Calculated properties

| compound | space group | functional | ΔEf [eV/atom] |
|---|---|---|---|
| AuNb2Se4 | P3m1 | r2SCAN+rVV10 | -0.75 |